formula	system	method	remark	result
interstitial O at the coincidence interface of tetragonal MoSi2(110) with Ti(0001)	one solute atom per 0.71 nm², matched at 4:9 surface cells, rotated by 0.1°, Ti strained by 2.8% and 2.5%	r²SCAN	not checked against measurements; an idealized interface, with no sites tried inside the Ti; the conductor would break within itself first	free-surface segregation energy from an interstitial site in bulk MoSi2 (negative if bound) (solute on the Ti fracture surface) -7.36 eV
interstitial C at the coincidence interface of tetragonal MoSi2(110) with bcc Ta(110)	Γ = 1/1.06 atoms/nm², 3:7 interface supercell, twisted by 24.7°, Ta lattice strained 1.4% and -3.1%	r²SCAN	not checked against measurements; an idealized interface, with no sites tried inside the Ta; the conductor would break within itself first	free-surface segregation energy from an interstitial site in bulk MoSi2 (negative if bound) (solute on the Ta fracture surface) -5.94 eV
O interstitial at the coincidence interface between tetragonal MoSi2(110) and N-terminated TaN(0001) (WC structure)	interfacial solute density of one atom per 0.71 nm², 4:9 surface cells in coincidence at 0.1°, TaN side strained by 2.8% and 2.5%	r²SCAN	not checked against measurements; an idealized interface, with no sites tried inside the TaN; the fracture surfaces are metastable; the host has moments that may be an artifact	free-surface segregation energy (interstitial, bulk MoSi2 reference, solute on the MoSi2 fracture face, negative = binding) -4.80 eV
interfacial fluorine interstitial in coincidence-matched tetragonal MoSi2(110)/3C-SiC(111) with the SiC slab terminated by Si	interfacial solute density of one atom per 0.71 nm², 4:9 surface cells in coincidence at 0.1°, SiC side strained by -2% and -2.3%	r²SCAN	not checked against measurements; an idealized interface, with no sites tried inside the SiC; includes a transfer of charge that parted faces wouldn't have	ΔE_FS of an interstitial solute, bulk MoSi2 site to SiC fracture surface (negative if bound) -8.19 eV
interstitial C at the metastable form of the coincidence interface of tetragonal MoSi2(110) with O-terminated α-quartz SiO2(0001)	interfacial solute density of one atom per 1.59 nm², 9:7 surface cells in coincidence at 19°, SiO2 side strained by 4.4% and 4%	r²SCAN	not checked against measurements; an idealized interface, with no sites tried inside the SiO2; the partner has distorted; the clean interface may be only metastable; may not be fully relaxed; the host has moments that may be an artifact; the conductor would break within itself first; the fracture surfaces are metastable; the bare oxygen-rich face may have a lower form	free-surface segregation energy (interstitial, bulk MoSi2 reference, solute on the MoSi2 fracture face, negative = binding) -4.11 eV
interstitial C at the coincidence interface of tetragonal MoSi2(110) with TiN(001)	interfacial solute density of one atom per 1.06 nm², 6:12 surface cells in coincidence at 1.7°, TiN side strained by 2.7% and -3.8%	r²SCAN	not checked against measurements; an idealized interface, with no sites tried inside the TiN	free-surface segregation energy (interstitial, bulk MoSi2 reference, solute on the MoSi2 fracture face, negative = binding) -4.33 eV
interstitial C at the coincidence interface of tetragonal MoSi2(110) with two sheets of graphene	area per solute 0.71 nm², commensurate at 4:13 surface cells, twist angle of 13.9°, in-plane strains of 2.1% and 1.8% in the graphene	r²SCAN+rVV10	not checked against measurements; an idealized interface, with no sites tried inside the graphene; may not be fully relaxed	free-surface segregation energy from an interstitial site in bulk MoSi2 (negative if bound) (solute on the graphene fracture surface) 1.80 eV
interstitial C at the coincidence interface of tetragonal MoSi2(110) with Ru(0001)	one solute atom per 1.24 nm², matched at 7:19 surface cells, rotated by 4.2°, Ru strained by 1.6% and 1.3%	r²SCAN	not checked against measurements; an idealized interface, with no sites tried inside the Ru; the conductor would break within itself first	free-surface segregation energy (interstitial, bulk MoSi2 reference, solute on the MoSi2 fracture face, negative = binding) -4.27 eV